TiCo (Pnma), (100) slab, 7.8 Å thin film by r2SCAN+rVV10 => surface energy 2.75 J/m²
Ca₂NiC₂ (P3̄m1), (010) slab, 8.9 Å thin film by PBEsol => surface energy 0.75 J/m²
Ti₃Rh₂Pd (P4/mmm), (101) slab, 11.2 Å thin film by r2SCAN+rVV10 => surface energy 2.39 J/m²
barium hexafluorotitanate (R3̄m), (112̄0) slab, 14.8 Å thin film by vdW-DF3-opt2 (remark: doubtful: it includes the strain energy of another functional's geometry) => surface energy 0.34 J/m²
MnP-type tungsten phosphide (Pnma), (010) slab, 8.1 Å thin film by rMS-RPBEl (remark: doubtful: it includes the strain energy of another functional's geometry) => surface energy 2.13 J/m²
In₃Se₂ (R3̄m), (101̄1) slab, 7.0 Å thin film by PET-OMAD-S (machine-learned potential) => surface energy 0.52 J/m²
Y₅CuIn₄ (P4/mmm), (110) slab, 9.9 Å thin film by vdW-DF2 (remark: doubtful: it includes the strain energy of another functional's geometry) => surface energy 0.73 J/m²
Rh₂CuAl₈ (C2/m), (010) slab, 13.6 Å thin film by LDA (remark: doubtful: it includes the strain energy of another functional's geometry) => surface energy 1.29 J/m²
cubic dicalcium stannide, (311) slab, 11.3 Å thin film by HSE06 (remark: doubtful: it includes the strain energy of another functional's geometry) => surface energy 0.99 J/m²
Ti2VIr3 (P4/mmm), (101) surface, 11.0 Å film by LDA (remark: doubtful: it includes the strain energy of another functional's geometry) => surface energy 2.90 J/m²
Fe₅Si (P3̄m1), (112̄0) slab, 7.9 Å thin film by PET-OMat-S (machine-learned potential) => surface energy 2.34 J/m²
Cd₂HgTe₃ (Pmn2₁), (100) slab, 9.2 Å thin film by r2SCAN+D3(BJ)-ATM => surface energy 0.30 J/m²
Zr₈N₂O (C2/m), (010) slab, 3.8 Å thin film by MACE-MPA-0 (machine-learned potential) => surface energy 1.85 J/m²
Ta₅Ru₆Pt (Immm), (001) slab, 6.3 Å thin film by SevenNet-l3i5 (machine-learned potential) => surface energy 2.39 J/m²
ZrNb₂CN₂ (P3̄m1), (101̄0) slab, 5.5 Å thin film by PBEsol => surface energy 2.72 J/m²
WRh5 (P-62m), (10-10) surface, 4.1 Å film by r2SCAN => surface energy 2.76 J/m²